formula & case & functional & remark & Mg 2p3/2 BE (vs. E$_{vac}$ of the adsorbate-free surface, one-point calibration to experiment) [eV] \\
\hline
clean MgO(100) slab & surface Mg atom (bonded to 5 O; 2.2 Å below the adsorbate-free surface's top heavy atom) beside intact adsorbed ZrCp(NMe2)3, 0.71 nm⁻² coverage & r²SCAN ΔSCF on r²SCAN+rVV10 geometries & its lab check passed, but had no case like this; its calibration, in a metal, may not carry over; a bond of the surface opens & 53.43 \\
unpassivated silicon (100) in the p(2×2) tilted-dimer structure & Mg atom (bonded to 4 C, and to 2 Si of the surface) of intact adsorbed MgCp2, 0.85 nm⁻² coverage & r²SCAN ΔSCF on r²SCAN+rVV10 geometries & its lab check passed, but had no case like this; partly dissociated, with a bond stretched by over 18%; its calibration, in a metal, may not carry over & 56.13 \\